Computed values

Calculations on tetrakis(dimethylamido)molybdenum adsorbed on a full inhibitor layer of acetylacetone (enol) (bound by Hacac + NH2* → C5H7O2* + NH3; 3.4 per nm²) on a-Si₃N₄ surface bearing 4.3 NH₂ groups and 4.3 NH groups per nm² (1.16 nm² cell) with r2SCAN+rVV10 (remark: not checked against measurements; one patch of a glass that a learned potential made; the slab has a lower form) yield an energy change on adsorption of the intact molecule (negative if bound) of -0.94 eV.
Calculations on MoCl5 adsorbed on bare TiN(100) surface (1.16 nm² cell) with rev-vdW-DF2//r2SCAN+rVV10 (remark: not checked against measurements) yield an energy change on adsorption of the intact molecule (negative if bound) of -5.69 eV.
With optB88-vdW//r2SCAN+rVV10, we obtain for HfCl4 adsorbed on a full inhibitor layer of isopropanol (bound by iPrOH → C3H7O* + ½ H2; 3.8 per nm²) on bare Ru(0001) (1.57 nm² cell) (remark: not checked against measurements; it binds more strongly between the inhibitors) an energy change on adsorption of the intact molecule (negative if bound) of -0.52 eV.
Calculations on bis(ethylbenzene)molybdenum adsorbed on a full inhibitor layer of bis(dimethylamino)dimethylsilane (bound by SiMe2(NMe2)2 + H* → SiC4H12N* + C2H7N; 2.1 per nm²), less one molecule per cell, on a-SiO₂ with an OH site density of 4.1 sites/nm² (1.45 nm² cell) with r2SCAN+rVV10 (remark: not checked against measurements; one patch of a glass that a learned potential made; the reference layer relaxed to a lower form; the slab has a lower form) yield an energy change on adsorption of the intact molecule (negative if bound) of -0.92 eV.
With rev-vdW-DF2//r2SCAN+rVV10, we obtain for tetrakis(ethylmethylamido)hafnium adsorbed on adsorbate-free amorphous Al₂O₃ (1.11 nm² cell) (remark: this method missed its lab check on desorption; crowded by its periodic images; includes a rearrangement of the surface; one patch of a glass that a learned potential made) an energy change on adsorption of the intact molecule (negative if bound) of -4.11 eV.
With optB88-vdW//r2SCAN+rVV10, we obtain for HfCl4 adsorbed on bare WC(0001), ending in W (0.88 nm² cell) (remark: not checked against measurements; a lower, reacted state exists; the adsorbed molecule has a nearly broken bond) an energy change on adsorption of the intact molecule (negative if bound) of -2.35 eV.
Calculations on MoCl5 adsorbed on a full inhibitor layer of aniline (bound by aniline → C6H6N* + H*; 1.7 per nm²), less one molecule per cell, on adsorbate-free amorphous HfO₂ (1.19 nm² cell) with HSE06-D3(BJ)//r2SCAN+rVV10 (remark: not checked against measurements; includes a rearrangement of the surface; one patch of a glass that a learned potential made; the reference layer relaxed to a lower form) yield an energy change on adsorption of the intact molecule (negative if bound) of -3.72 eV.
Calculations on MoCl5 adsorbed on a full inhibitor layer of methanethiol (bound by MeSH → CH3S* + ½ H2; 8.1 per nm²) on bare (110) face of tungsten (1.48 nm² cell) with optB88-vdW//r2SCAN+rVV10 (remark: not checked against measurements; the adsorbed precursor is ionized, so this holds only at about one per cell) yield an energy change on adsorption of the intact molecule (negative if bound) of -2.09 eV.